Crystal  Space group  System  Theory  Remark  Result
SrCo2P2  I4/mmm  (101) surface, 7.1 Å film  DFT-PBEsol  -  N(E) within ~0.2 eV of E_F 0.534 states/eV per atom; largest local magnetic moment (spin contribution) 0.000 μ_B
rhombohedral FeNi  R3̄m  (101̄1) facet, film thickness 4.3 Å  DFT-r2SCAN  -  N(E) within ~0.2 eV of E_F 0.938 states/eV per atom; spin polarization near the Fermi level -68.50 %; largest local magnetic moment (spin contribution) 2.971 μ_B
LaNi2Ge2  I4/mmm  (100) surface, 6.2 Å film  DFT (LDA)  -  N(E) within ~0.2 eV of E_F 0.717 states/eV per atom
tetragonal Pb₄AuRh  I422  (100) facet, film thickness 10.7 Å  DFT-PBE  -  N(E) within ~0.2 eV of E_F 0.581 states/eV per atom
hexagonal SnCu₃  P6₃/mmc  (0001) facet, film thickness 8.5 Å  vdW-DF-cx  -  N(E) within ~0.2 eV of E_F 0.272 states/eV per atom
tetragonal Cu₂GeSe₄  I4̄2m  (101) facet, film thickness 9.5 Å  DFT-PBE  -  N(E) within ~0.2 eV of E_F 0.625 states/eV per atom
LaRhSi3  I4mm  (100) surface, 10.6 Å film  DFT-PBEsol  -  N(E) within ~0.2 eV of E_F 0.368 states/eV per atom
hexagonal VTl₂CS  P6̄m2  -  DFT-PBEsol  -  N(E) within ~0.2 eV of E_F 0.587 states/eV per atom; spin polarization near the Fermi level 62.66 %; largest local magnetic moment (spin contribution) 0.695 μ_B
orthorhombic ordered CuIn₀.₅Al₁.₅  Fmm2  (110) facet, film thickness 4.3 Å  PBEsol+D3(BJ)  doubtful  N(E) within ~0.2 eV of E_F 0.598 states/eV per atom
η-Sn₄Au  Ccce  (001) facet, film thickness 6.5 Å  DFT-PBEsol  -  N(E) within ~0.2 eV of E_F 0.544 states/eV per atom
orthorhombic Sn₄Pd  Ccce  (001) facet, film thickness 9.8 Å  DFT-r2SCAN  doubtful  N(E) within ~0.2 eV of E_F 0.535 states/eV per atom
trigonal Al₂Mg  P3̄m1  (0001) facet, film thickness 7.2 Å  DFT-PBEsol  -  N(E) within ~0.2 eV of E_F 0.604 states/eV per atom
monoclinic CrPAs  C2/m  (100) facet, film thickness 14.6 Å  DFT-r2SCAN  doubtful  N(E) within ~0.2 eV of E_F 0.406 states/eV per atom
δ′-niobium mononitride  -  (101̄0) facet, film thickness 5.0 Å  DFT-r2SCAN  -  N(E) within ~0.2 eV of E_F 0.544 states/eV per atom
InAg  -  (100) surface slab, film thickness ~7 Å, plane indexed on the ordered lattice, Bi replacing the outermost In atoms  DFT (LDA)  doubtful  N(E) within ~0.2 eV of E_F 0.389 states/eV per atom
CsCl-type RuSc  -  (110) facet, film thickness 18.2 Å  DFT-PBEsol  -  N(E) within ~0.2 eV of E_F 0.986 states/eV per atom
trigonal TaGeSi  P3₂12  (0001) facet, film thickness 6.7 Å  DFT-r2SCAN  doubtful  N(E) within ~0.2 eV of E_F 0.693 states/eV per atom
hexagonal MoVN₂  P6̄m2  (112̄0) facet, film thickness 5.6 Å  DFT-r2SCAN  -  N(E) within ~0.2 eV of E_F 0.609 states/eV per atom
monoclinic PtHfSe₃Te  Pm  free-standing 2D crystal, 1 layer thick  PBE+D3(BJ)  doubtful  N(E) within ~0.2 eV of E_F 0.162 states/eV per atom
cubic GaAuLi₂  F4̄3m  (110) facet, film thickness 4.4 Å  DFT-r2SCAN  -  N(E) within ~0.2 eV of E_F 0.213 states/eV per atom
orthorhombic NiFeSi₂  Pmn2₁  (010) facet, film thickness 10.6 Å  DFT (LDA)  doubtful  N(E) within ~0.2 eV of E_F 0.858 states/eV per atom
PdNb2S6  C2/m  -  rev-vdW-DF2  -  N(E) within ~0.2 eV of E_F 0.161 states/eV per atom
PtNiGeSi  Pmn21  (100) surface, 7.1 Å film  DFT-PBEsol  -  N(E) within ~0.2 eV of E_F 0.439 states/eV per atom
monoclinic NiKS₂  C2/c  (001) facet, film thickness 5.1 Å  AM05  -  N(E) within ~0.2 eV of E_F 1.384 states/eV per atom
γ-molybdenum monocarbide  -  -  DFT-r2SCAN  -  N(E) within ~0.2 eV of E_F 0.196 states/eV per atom; average Fermi velocity 5.790 10⁵ m/s
monoclinic HfTeS₂  P2₁/m  free-standing 2D crystal, thickness of 2 layers  r²SCAN+rVV10  -  N(E) within ~0.2 eV of E_F 0.105 states/eV per atom
Ni2GeSi  Pmc21  (010) surface, 17.2 Å film  RPBE  -  N(E) within ~0.2 eV of E_F 0.442 states/eV per atom
Bi₂Au  -  (111) surface slab, slab thickness of about 8 Å  RPBE  -  N(E) within ~0.2 eV of E_F 0.436 states/eV per atom
PtBi2  I4/mmm  -  DFT-PBEsol  -  N(E) within ~0.2 eV of E_F 0.439 states/eV per atom; average Fermi velocity 7.542 10⁵ m/s; isotropic shear modulus μ (Hill approximation) 17.45 GPa; Hill Young's modulus E_H 48.03 GPa; single-crystal elastic constant C11 95.25 GPa; single-crystal elastic constant C12 71.39 GPa
tetragonal Ru₂TiTa  P4/mmm  -  DFT-PBE  -  N(E) within ~0.2 eV of E_F 0.770 states/eV per atom; average Fermi velocity 3.164 10⁵ m/s
AuCuSn2  P-3m1  (10-10) surface, 11.0 Å film  WC  -  N(E) within ~0.2 eV of E_F 0.471 states/eV per atom
hexagonal diamond tin  -  (0001) facet, H-terminated 15.1 Å slab  DFT (LDA)  -  N(E) within ~0.2 eV of E_F 0.026 states/eV per atom; surface formation energy with respect to the bulk and H₂ molecules 0.355 J/m^2